First-principles data

Calculations on TmIr3B2 [P6/mmm] with PBE yield a volume per atom of 13 Å3/atom.

Calculations on antiperovskite K3OI with r²SCAN+rVV10 yield a density ρ of 2.99 g/cm3, an E_compound − E_competing phases of -4 meV/atom and an E_coh of 2.85 eV/atom.

With r²SCAN, we obtain for U2MnO2Te2 [P-4m2] a formation energy per atom of -2.1 eV/atom.

With r²SCAN, we obtain for alpha-sodium hexafluoroarsenate a formation energy per atom of -2.6 eV/atom.

With r²SCAN+rVV10, we obtain for ordered K0.5Na0.5ScTe2 [R-3m] a density ρ of 4.56 g/cm3, an E_compound − E_competing phases of 1 meV/atom and an E_coh of 4.01 eV/atom.

Calculations on D022 Ni3Mo with r²SCAN yield a B_0 of 256 GPa.

Calculations on CuPdScY [P4/nmm] with PBEsol yield a volume per atom of 19 Å3/atom.

Calculations on CaGeSi3 [R3m] with r²SCAN yield a net magnetization of 0.0 μB per atom.

With HSE06, we obtain for CuLa2CsSe4 [Cmcm] a calculated direct band gap of 1.85 eV.

Calculations on TlCu3Se2 [P-3m1] with r²SCAN yield a density ρ of 6.08 g/cm3 and an E_coh of 3.34 eV/atom.

Calculations on Sc3Fe2B3O12 [Ia-3d] with r²SCAN+U yield a maximum magnetic moment on an individual atom of 3.99 μ_B, a saturation magnetization of 0.00 T and a min(E_non-FM) − E_FM of -11 meV per magnetic atom.

Calculations on Bi2Pb2Pt3La2 [P-4m2] with r²SCAN+rVV10 yield a volume per atom of 27 Å3/atom.

With r²SCAN, we obtain for K2LiB13H16 [P1] (nonmagnetic calculation) a density ρ of 1.25 g/cm3 and an E_coh of 4.17 eV/atom.

Calculations on Cs2CuF6 [I4/mmm] with HSE06 yield a net magnetization of 0.1 μB per atom.

With r²SCAN+rVV10, we obtain for NaCaFe4P4 [P4/mmm] a volume per atom of 14 Å3/atom.

Calculations on PtCs2P2 [Cmcm] (gap: HSE06, wavelength: 589, thickness: 500) with r²SCAN+rVV10 with independent particles and HSE06's gap, at long wavelengths yield a n(0) (IPA) of 2.68 and a Δn(ω→0) in the IPA of 0.481.